Calculated properties

r2SCAN on HSE06 geometries run on 4H-SiC (P63mc), Si on C's site next to vanadium (V, which isn't a vacancy) on Si's site, 4H polytype, charge 0, spin 1/2, on the quasi-cubic site of C and the quasi-cubic site of Si, about C1 symmetry, nucleus: Si with 3 Si at 2.18 to 2.19 Å and 1 V at 2.28 Å, part of the defect, 2.28 Å from the atom with the most spin (remark: the isotropic part lacks core polarization) finished: isotropic ²⁹Si hyperfine coupling a = 39.7 MHz, axial ²⁹Si hyperfine coupling b (A∥ = a + 2b) = 0.40 MHz
HSE06 on r2SCAN geometries run on underdense amorphous InGaZnO4 of density 4.75 g/cm³, Zn atom (neighbours O at 2.05, 2.06, 2.07, 2.08 and 2.17 Å; nearest metal Ga at 2.82 Å; 3.05 Å from the defect) at an O vacancy with one H 3.6 Å away (charge 0; as H on metal; the missing O was bonded to 1 In, 2 Ga and 1 Zn; the metals nearest to the vacant site are Ga at 1.8 Å, Zn at 2.7 Å, Ga at 3.0 Å, Ga at 3.4 Å and Ga at 3.7 Å) (remark: not checked against measurements; a learned potential made the glass; the isotropic part lacks core polarization; this form is never the stable one in HSE06) finished: isotropic ⁶⁷Zn hyperfine coupling = 7.9 MHz, principal ⁶⁷Zn hyperfine value (smallest in size) = 7.3 MHz, principal ⁶⁷Zn hyperfine value (middle in size) = 7.6 MHz, principal ⁶⁷Zn hyperfine value (largest in size) = 8.7 MHz
LAK on r2SCAN geometries run on amorphous ternary oxide containing gallium and zinc in a mole ratio of 5 to 1, Ga atom (bonded to 4 O; 3.10 Å from the defect) at an O vacancy holding one H (charge +1; as H on metal; the missing O was bonded to 3 Ga; nearest metals Ga at 1.8 Å, Ga at 2.1 Å, Ga at 2.9 Å, Ga at 3.1 Å and Ga at 3.7 Å) (remark: such values missed their lab check; a learned potential made the glass; includes a lasting rearrangement of the glass) finished: quadrupole coupling C_Q of ⁷¹Ga = 14.3 MHz
harmonic transition-state theory on r2SCAN+rVV10//rev-vdW-DF2 run on decomposition of SiH3CH3* to SiH2CH3* + H* over silicon-terminated TaSi2(10-12) with preadsorbed bromine (7.9 atoms/nm²), in-plane cell area 1.53 nm² (remark: the same calculation in rev-vdW-DF2 missed its lab check on clean surfaces' barriers; the surface itself rearranges; an adsorbed state may be short-lived; the layer has a lower arrangement that the search missed; the layer rearranges into a higher form than its reference, and a lower one may exist; may include a further rebuilding of the surface; only an estimate, as no saddle converged) finished: log10 of the forward rate constant in s⁻¹ (200 °C) = -1.2, log10 of the forward rate constant in s⁻¹ (300 °C) = 1.0, log10 of the forward rate constant in s⁻¹ (400 °C) = 2.5
PBEsol on rescaled r2SCAN geometries run on added oxygen atom in amorphous Cu50Zr50, single cell, most stable site, Zr neighbors at 2.26, 2.26, 2.30, 2.34, 2.37, 2.40 Å, ZPE not included (remark: not checked against measurements; a site's energy may be too low, if the glass itself settled; a most stable site has a host atom moved to another place, and a lower one may have been missed; a learned potential made the glass) finished: solution energy at the most stable site (per atom, from triplet O2 gas) = -5.69 eV
LDA run on TiO2 in the rutile structure with Ti partially replaced by V and Li (3 and 1, respectively, in 16 formula units), most stable ordering identified (Cm), optimized at zero stress, undistorted rutile axes labeled so that a ≤ b (remark: not checked against measurements; functionals disagree on whether it's polar; the cell is polar, so this may be a frozen ferroelectric's response; undoped rutile TiO2 comes out much too soft; includes local shifts around the defects) finished: ionic polarization from formal charges = 16.2 μC/cm²
transition-state theory on r2SCAN+rVV10 run on glassy Si4O5N2, reaction Si-O + H2 → Si-H + H-O of one molecule with one Si-O bond, single typical site: bond length 1.62 Å, Si under attack with 3 O and 1 N neighbors, departing O with 2 Si neighbors and a bond angle of 124° (remark: not checked against measurements; a learned potential made the glass; the attacked bond doesn't fully break; no tunnelling or back reaction) finished: log10 of the prefactor in s⁻¹ (including the zero-point term, 900 °C) = 10.0
rev-vdW-DF2 run on (111) face of bare iridium, ordered monolayer of the thiol C12H10S (R-SH → RS* + ½ H2, R = biphenyl-4-yl), areal density 4.49 nm⁻², 2-molecule supercell (remark: not checked against measurements; a thicker slab probably binds a little more strongly) finished: reaction energy per molecule (from the uncoated surface and the gas, negative if favourable) = -2.07 eV, reaction energy per area (from the uncoated surface and the gas, negative if favourable) = -9.3 eV/nm²